Q: What does rev-vdW-DF2 give for O in place of one Al atom 1.1 Å below the Al-terminated Al3Ta(110) surface (O relaxes off the site) (remark: metastable, as a structure with a displaced host atom lies lower)?
A: The O z-coordinate relative to the top atoms of the clean slab (positive towards vacuum) is 0.12 Å, the distance of O from the ideal lattice position is 1.65 Å, the shortest O–Al distance is 1.86 Å, the shortest O–Ta distance is 2.10 Å, the AIM atomic charge q_O is -1.54 e and the largest atomic displacement in the host lattice is 0.32 Å.